When the reaction Cl* + H* → HCl(g) (recombinative desorption) at two neighbouring top atoms (Al-Cl and Al-H) on otherwise H-covered AlN(0001) (H on three top atoms in four, 1.00 nm² cell) is calculated with r²SCAN+rVV10, the difference in zero-point energy between the separated products and the reactant state (products minus reactant) is -0.09 eV.

When the reaction SiCl2(g) → SiCl2* (addition to dangling bonds; the Si atom bridges the two sites) at the two atoms of one dimer (bare Si and bare Si) on otherwise H-saturated 3C-SiC(001)-2×1 slab (1.52 nm² surface cell) is calculated with r²SCAN+rVV10, the ΔE_ZPE of the product state, referenced to the separated reactants is 0.08 eV.

When the reaction O-H* + Mn(EtCp)2 → O-Mn(EtCp)* + EtCpH (first ligand exchange) on hydroxylated monoclinic HfO2(-111), with 2.3 terminal OH and 2.3 bridging OH per nm² (1.31 nm² cell) is calculated with r²SCAN+rVV10 (remark: the gas's spin state is unsure), the difference in zero-point energy between the separated products and the separated reactants (products minus reactants) is -0.01 eV.

We ran r²SCAN+rVV10 on the etch step (*Ge)2GeBr2 + Br(g) → (*Ge)GeBr3 + *Ge• (Br• breaking the Ge-Ge back bond; once the site has reacted with 1 HBr) on Ge(111) with one H on each top Ge atom (1.25 nm² surface cell) (remark: its electronic state is in doubt; without the halogen atom's spin-orbit coupling) and found that its zero-point contribution to the reaction energy, referenced to the separated reactants and taken to the product is 0.00 eV.

We ran r²SCAN+rVV10 on the etch step *NH2 + *NH → *N + NH3(g) (NH3 forming from NH2 and a neighbouring NH; once the site has reacted with 3 HCl) on bare ZrN(100) (1.36 nm² cell) (remark: its electronic state is in doubt; the initial surface may have a lower form) and found that its ZPE correction to the reaction energy toward the non-interacting products is -0.07 eV.

We ran r²SCAN+rVV10 on the reaction Si2Cl6 → SiCl3* + SiCl3* (dissociative adsorption; SiCl3 = trichlorosilyl) on bare Cu2O(111) (1.24 nm² supercell) (remark: other bonds change too) and found that its zero-point correction to the energy of reaction, from isolated reactants to the product is 0.01 eV.

When the etch step *GeCl + HCl(g) → *GeCl-Cl + H (on 1 O) (HCl splitting its H-Cl bond; once the site has reacted with 1 HCl) on bare (110) surface of rutile GeO2 (1.07 nm² surface cell) is calculated with r²SCAN+rVV10 (remark: other bonds change too; sensitive to the slab's thickness), the vibrational zero-point correction to the product energy with respect to the infinitely separated reactants is 0.17 eV.

When the etch step F2(g) → F (on a further Si and a further Si) + F (on the site's own Si), with the surface's Si-Si parted (the first reaction of F2 near the Si-Si dimer bond of (*Si)2(*SiH)SiH; biaxially strained by +2%) on H-terminated Si(100)-(2×1) (one H per dimer atom) (1.23 nm² surface cell) is calculated with r²SCAN+rVV10, the vibrational zero-point correction to the product energy with respect to the infinitely separated reactants is 0.05 eV.